Computed values

Q: What does r2SCAN give for Mg2In2Ga15 [No. 166]?
A: The bare conduction-electron plasma energy E_p is 5.84 eV, the smallest principal Drude plasma energy ħω_p is 5.58 eV, the lowest plasmon excitation energy is 13.04 eV, the −ε′/ε″ (633 nm) is 1.2, the fraction of incident sunlight absorbed by an opaque specimen is 17 % and the light transmittance τ_v of a 10 nm layer is 10 %.

Task: estimate the HSE06 result for BaSi6N8 [No. 44].
Answer: computed band gap 4.52 eV

Task: estimate the r2SCAN result for MgNiRhGa [No. 216].
Answer: 4p-projected electron count per Ga site in the occupied bands 2.7 and mean energy of the filled gallium 4p states measured from the Fermi level -3.97 eV

Q: What does r2SCAN give for CsAuTl [No. 14]?
A: The average QTAIM atomic volume of Cs is 40.2 Å³, the average QTAIM atomic volume of Au is 37.1 Å³ and the average QTAIM atomic volume of Tl is 35.5 Å³.